When AlGa3N6Sc2 (Cmmm, no. 65) is calculated with hybrid DFT (HSE06), the computed smallest direct gap is 2.236 eV.

When CsI3Tl2 (P-3m1, no. 164) (fixed CsK2I3 cell) is calculated with TM, the computed smallest direct gap is 2.629 eV.

We ran hybrid DFT (HSE06) on Rb3K3Hg3Te2Se (Imm2) (at 1 GPa) and found that its computed smallest direct gap is 2.508 eV.

We ran HISS on arsenopyrite-type AsFeTe (uniaxial [010] strain of -3%) and found that its computed smallest direct gap is 1.807 eV, its strain-induced change in total energy is 13.31 meV/atom and its uniaxial tensile stress (negative in compression) is -8.347 GPa.

We ran HSE06+D3(BJ) on C4O6 (P21/c, no. 14) and found that its computed smallest direct gap is 5.050 eV.

We ran hybrid DFT (HSE06) on HfSH2 (R3m) and found that its computed smallest direct gap is 1.154 eV.

When Mg2CdZn2S5 (I-4m2) (+3% biaxial strain in the (001) plane, other dimensions held) is calculated with DD-RSH-CAM, the computed smallest direct gap is 3.868 eV.

We ran TM on CaTi2O4-type Al2MgO4 (under uniaxial strain of +1% in the [001] direction, other dimensions fixed) and found that its computed smallest direct gap is 5.174 eV.